compound; case; method; remark; log10 of the Eyring rate per bond in s⁻¹ (80 °C, 1 mol/L of etchant)
Si-O scission by HOAc (aqueous, SiO₂ modeled as the cluster Si(OSiH₃)F₂-OSiH₃); microsolvated by 3 extra waters, 1 mol/L etchant, associative route; PBE0-D3(BJ)/SMD//B3LYP-D4; "this method missed its lab check; the change with temperature is unreliable"; -1.2